the reaction CH3NCH2* → CH3NCH* + H* on Al-terminated Al3Ta(110) | optB88-vdW//rev-vdW-DF2 (remark: the same calculation in rev-vdW-DF2 missed its lab check) | activation barrier from the adsorbed reactant: 1.05 eV | energy of the transition state relative to the gas-phase reactant: -0.55 eV
short-circuited IrO₂(100)/Hf₀.₅Zr₀.₅O₂(001)/IrO₂(100) capacitor with a polar Pca2_1 film and O-terminated electrodes, 8 cation planes thick, ordered alloy, rutile IrO2 strained to fit the film, abrupt single-domain model, polarization counted from cubic fluorite, polarized from bottom to top, with one O vacancy in the outermost layer at the bottom interface, one per 79 Å², neutral cell | LDA on r2SCAN+rVV10 geometries (remark: not checked against measurements; includes a change in the film far from the defect; the film became distorted at an interface) | vacancy formation energy (relative to O2 at 0 K, uncorrected): 2.95 eV
clean Ru(0001), reaction C5H7O2* + NH3 → Hacac + NH2* at a full inhibitor layer of acetylacetone (enol) (bound by Hacac → C5H7O2* + ½ H2; 2.5 per nm²), supercell area of 1.57 nm² | r2SCAN+rVV10 | Bader charge of the reacting N atom at the transition state: -1.11 e | Bader charge of the reacting H atom at the transition state: 0.31 e
EtSH adsorbed on aminated monoclinic HfO2(001), with 3.8 bridging NH2 and 3.8 bridging OH per nm², molecularly adsorbed at 0.95 per nm² | ωB97M-V//r2SCAN+rVV10 (remark: not checked against measurements; the surface is metastable, as it has a lower form) | adsorption energy (negative if bound): -0.75 eV